{"formula": "bare Mo(110) vs. amorphous Si₃N₄ (4.3 nm⁻² NH₂, 4.3 nm⁻² NH)", "case": "initial uptake of MoCl5 after the inhibitor bis(dimethylamino)dimethylsilane (100 Pa; a layer with a one-molecule gap in each cell wherever it stays), P_prec = 10 Pa", "xc": "transition-state theory on rev-vdW-DF2//r2SCAN+rVV10 (no better than guessing on published processes)", "remark": "this method missed its lab check on sticking probabilities; first steps on ideal surfaces, not a film's selectivity; one patch of a glass that a learned potential made; the limits are for a further step that takes 1 s or no time; the slab has a lower form; this approach missed its lab check on selectivity; uptake on Mo(110) is rough; uptake on Si3N4 may be too high", "lower limit of log10 of the uptake rate on Mo(110) over that on Si3N4 (550 °C)": 0.4, "upper limit of log10 of the uptake rate on Mo(110) over that on Si3N4 (550 °C)": 1.4}